Calculated properties

MoO2Br2 adsorbed on Mo(111)
functional: r²SCAN+rVV10//rev-vdW-DF2
remark: the same calculation in rev-vdW-DF2 missed its lab check on binding energies
ΔG of adsorption at 200 °C and a pressure of 10 Pa, harmonic adsorbate model: -5.70 eV
ΔG of adsorption at 300 °C and a pressure of 10 Pa, harmonic adsorbate model: -5.41 eV
ΔG of adsorption at 400 °C and a pressure of 10 Pa, harmonic adsorbate model: -5.12 eV

CF$_2$CO adsorbate on Ru(0001)
functional: rev-vdW-DF2
remark: this method missed its lab check on binding energies
ΔG of adsorption at 200 °C and a pressure of 10 Pa, harmonic adsorbate model: -1.88 eV
ΔG of adsorption at 300 °C and a pressure of 10 Pa, harmonic adsorbate model: -1.59 eV
ΔG of adsorption at 400 °C and a pressure of 10 Pa, harmonic adsorbate model: -1.31 eV